Computed values

At the MS2 level, MgZnS2 (magnesium zinc sulfide) [I41/amd] (on the lattice of MgCdS2) shows a calculated bandgap energy of 1.11 eV.